Simulation summary

* Ba2Ag2PBi in #187, (11-20) facet, 9.4 Å slab: r2SCAN+D3(BJ) valence band maximum below the vacuum level 3.6 eV
* Pd in Fm-3m, (110) surface, 11.0 Å film: optB88-vdW (remark: doubtful: it includes the strain energy of another functional's geometry) surface formation energy 1.8 J m⁻²; vs experimental value: Pd (fcc, Fm-3m): mean surface energy 2.1 J/m²